We ran r²SCAN+rVV10 on MoWSe2S2 in P-6m2, #187 and found that its shortest Mo–S distance is 2.42 Å and its shortest W–Se distance is 2.52 Å.

When Sc6ZnS5 in C2/m, #12 is calculated with HSE06, the calculated band gap is 0.00 eV.